1. Y6CoBr10 (space group P-1): DFT-PBEsol longest Co–X distance (X = first-shell neighbor) 2.629 Å
2. Al$_{2}$RhRu (space group Fm$\bar{3}$m, #225): WC average DOS within approximately ±0.2 eV of the Fermi level 0.287 states/eV per atom, average Fermi velocity 8.078 10⁵ m/s
3. MnZn$_{3}$ (space group P$\bar{6}$m2, #187): DFT-PBEsol (remark: not the ground state) formation energy from the elements 0.07 eV per atom
4. Bi$_{4}$SeTe$_{5}$ (space group R$\bar{3}$m, #166): optB88-vdW V/N 35.7 Å3/atom